Simulation summary

| crystal | symmetry | case | theory | γ_surf [J/m^2] |
|---|---|---|---|---|
| Zr6C3N2 | C2/m | (131) surface, ending in Zr6C3N2 over Zr6C3N2 | r2SCAN | 1.78 |
| (114)-oriented V₈GaC₄ surface | C2/m | terminated by V₈GaC₄ over V₈GaC₄ | r2SCAN | 3.17 |
| Mn₂VO₃(PO₄) | Cm | (010) facet, terminated by Mn over O | r2SCAN+U | 0.77 |
| (0001)-oriented beta-GaS surface | P6₃/mmc | terminated by S over Ga | r2SCAN+rVV10 | 0.13 |
| orthorhombic OsB2 | Pmmn | (110) surface, ending in B over Os | r2SCAN | 2.12 |
| (0001)-oriented SrCd₂Sb₂ surface | P3̄m1 | terminated by Cd over Sb | r2SCAN+rVV10 | 0.52 |
| (010)-oriented MgZn₂S₃ surface | Imm2 | terminated by ZnS over MgS | r2SCAN | 0.54 |
| (101̄1)-oriented MgZn₂N₂ surface | P3̄m1 | terminated by Zn over N | r2SCAN | 1.13 |
| (001)-oriented BaIn₂P₂ surface | P2₁/m | terminated by Ba over In | r2SCAN+rVV10 | 0.58 |
| (101̄1)-oriented CoSn-type RhPb surface | - | terminated by a half-occupied layer of Rh over Pb | r2SCAN | 1.10 |
| Ti6Pb2O | P-3m1 | (0001) surface, ending in half a plane of O over Pb | r2SCAN | 1.24 |
| (001)-oriented Cu₂ZnSiTe₂Se₂ surface | C2 | terminated by a half-occupied layer of Zn over Te | r2SCAN | 0.46 |
| (010)-oriented Ba₂InAlSe₅ surface | Cmc2₁ | terminated by In over Se | r2SCAN+rVV10 | 0.57 |
| (011̄1)-oriented Pt₂Ga₃ surface | P3̄m1 | terminated by Ga over Pt | r2SCAN | 0.86 |
| (101̄)-oriented Na₃YBr₆ surface | P2₁/c | terminated by Br over Br, Br and Na | r2SCAN+rVV10 | 0.39 |
| (101)-oriented CaIr₂Ge₂ surface | I4/mmm | terminated by a half-occupied layer of Ca over Ir | r2SCAN | 1.61 |
| (100)-oriented Ta₂C surface | Pnma | terminated by Ta over C | r2SCAN | 3.90 |
| (100)-oriented Sr₃Zn₄Ge₄ surface | Immm | terminated by Sr₃Zn₄Ge₄ over Sr₃Zn₄Ge₄ | r2SCAN | 0.99 |
| Cs3Co(NO2)6 | Fm-3 | (100) surface, ending in half a plane of Cs over 2 O | r2SCAN+U | 0.22 |
| (100)-oriented Pt₂GaSn surface | P2₁/m | terminated by Ga over Sn | r2SCAN | 1.26 |
| YPS | Pnma | (101) surface, ending in Y over Y and S | r2SCAN | 0.71 |
| (001)-oriented NaGe₆As₆ surface | C2/m | terminated by a half-occupied layer of Na over As | r2SCAN | 0.15 |
| (011̄2)-oriented CoNiSi₄ surface | R3̄m | terminated by 2 Si over CoNi | r2SCAN | 1.46 |
| Zr2FePdBi2 | I-42d | (110) surface, ending in Zr2FePdBi2 over Zr2FePdBi2 | r2SCAN | 1.37 |